In4Ge(PF6)4BrF [P1]
functional: DFT (r2SCAN)
net magnetic moment μ: 0.00 μ_B/atom

LiN6TaW3 [P6322]
functional: DFT (r2SCAN)
mass per unit volume: 12.21 g/cc
E_coh per atom: 6.61 eV atom⁻¹

V2CH(0001) slab [R-3m], another termination
functional: DFT (r2SCAN)
surface energy: 2.05 J m⁻²

NiGe2 (nickel digermanide) [Fm-3m]
functional: DFT-PBEsol
volume per atom: 15.2 Å³/atom